In_4 cluster on the clean InP(110) surface, unreacted with the surface; rev-vdW-DF2 (remark: the same calculation in r2SCAN+rVV10 missed its lab check; the heaped form may be barely stable, or a saddle; the flat form isn't level); energy difference between heaped or upright and flat-lying structures (former minus latter) 0.89 eV